formula	symmetry	system	functional	remark	result	experiment
rhombohedral MgBiO3	No. 148	under biaxial strain of +1% in the (10-10) plane	r²SCAN	-	lowest optical phonon at the zone centre (negative if imaginary) 95.50 cm⁻¹	-
Li2RaPbSe4	I-42m	on the lattice of Li2RaGeSe4	HSE	-	calculated band gap 1.64 eV	-
palmierite-type Ba3V2O8	-	-	HSE06+BSE	-	binding energy of the lowest direct exciton 1.961 eV; energy of the lowest bright exciton 4.025 eV; refractive index at 589 nm with excitons 2.000	-
monoclinic CaCu2Sn2	No. 12	-0.5% uniaxial strain parallel to [001]	HSE	without LO-TO splitting	top optical phonon 216 cm⁻¹	-
tetragonal Li3BiS4	No. 121	-	PET-OMAD-S (machine-learned potential)	-	energy of formation -0.74 eV per atom	-
trigonal HfSnPtSe6	No. 149	-	r²SCAN+rVV10	-	hole mass (harmonic mean over directions) 0.928 m_e; highest zone-centre vibration of the computed cell 229.6 cm⁻¹	-
monoclinic ZnHgTeSe	No. 8	-	r²SCAN	-	energy of formation -0.44 eV per atom	-
AuCuGa4	P4/mmm	-	GGA-PBEsol	-	bulk modulus 88 GPa	-
hexagonal Pt	No. 194	-	GGA-PBEsol	-	resistivity at 300 K 16.9 μΩ cm	Pt (Fm-3m): resistivity 10 μΩ cm (293 K)
trigonal Pt3Pd2	No. 164	-	LAK	-	density of states within about 0.2 eV of the Fermi level 1.685 states/eV per atom	-
trigonal SnGeSiO6	No. 149	under biaxial strain of -3% in the (0001) plane	r²SCAN	-	mean in-plane stress, positive in tension -17.54 GPa	-
rhombohedral SnCd4Se2Te3	No. 160	-	BLYP	doubtful: it includes the strain energy of another functional's geometry	energy of formation -0.25 eV per atom	-
Na2TlPSe4	I-42m	-	HSE	-	energy of formation -0.69 eV per atom	-
tetragonal scheelite BiVO4	-	(110) in-plane biaxial strain of +3%, no out-of-plane cell relaxation	GGA-PBEsol	-	energy relative to the unstrained cell 18.88 meV/atom; mean in-plane stress, positive in tension 6.369 GPa	-
KZn4P3	R-3m	-	GGA-PBEsol	without LO-TO splitting	top optical phonon 329 cm⁻¹	-
Pt3Mg	Pm-3m	-	AM05	without LO-TO splitting	top optical phonon 290 cm⁻¹	-
rhombohedral Ni5Pb	No. 155	-	PBEsol+DMFT	-	largest lasting moment of a d shell in the paramagnet 0.223 μB; largest instantaneous moment of a d shell 1.008 μB; mass enhancement of the quasiparticles 1.966	-
monoclinic SrCa2In2As4	No. 12	-	TM	doubtful: it includes the strain energy of another functional's geometry	energy of formation -0.80 eV per atom	-
Cd2Hg2ZnS5	R3m	-	HISS	-	calculated smallest direct gap 1.598 eV	-
Zn3As2O8	P-1	-	MACE-MPA-0 (machine-learned potential)	without LO-TO splitting	top optical phonon 815 cm⁻¹	-
fluorite-type PtAl2	-	-	rVV10+SOC	-	calculated band gap 0.00 eV	band gap 0 eV (a metal, no gap)
tetragonal GaAl2As2Sb	No. 119	-	PET-OMat-S (machine-learned potential)	-	shear modulus (Hill average) 33.54 GPa; Young's modulus (Hill average) 84.12 GPa; elastic constant C11 108.1 GPa; elastic constant C12 21.48 GPa; elastic constant C13 41.58 GPa; elastic constant C33 87.48 GPa	-
half-Heusler MgPtSb	No. 216	under biaxial strain of +1% in the (110) plane	vdW-DF-cx	-	density of states within about 0.2 eV of the Fermi level 0.418 states/eV per atom; mean Fermi velocity 7.775 10⁵ m/s; energy relative to the unstrained cell 1.727 meV/atom; mean in-plane stress, positive in tension 1.307 GPa	-
tetragonal CdPbS2	No. 123	-	LAK	-	volume 25.0 Å³ per atom	-
monoclinic Rb2LaBiTeS3	No. 6	-	HSE	-	energy of mixing from Rb2LaBiTe4 and Rb2LaBiS4 in the P2/m structure 10.84 meV/atom	-
monoclinic Ga3Al2Bi3Sb2	No. 5	-	PET-OMat-S (machine-learned potential)	-	volume 32.2 Å³ per atom	-
tetragonal Hg2SnSiP4	No. 82	-	r²SCAN+SOC	-	mean electron mass 0.07 electron masses	-
orthorhombic Na3BaCa2P2Sb	No. 38	-	GGA-PBEsol	doubtful	static permittivity 26.6	-
hexagonal MoN2	No. 187	at 2.5 gigapascals	GGA-PBEsol	-	volume 9.2 Å³ per atom	-
cubic GeP2	No. 205	-	vdW-DF3-opt2	-	volume 17.8 Å³ per atom	-
tetragonal ordered IrIn0.5Ga0.5	No. 123	-	vdW-DF-cx	without LO-TO splitting	top optical phonon 235 cm⁻¹	-
rhombohedral BaAs2B2O7	No. 155	-	r²SCAN+D3(BJ)-ATM	-	static permittivity 10.6	-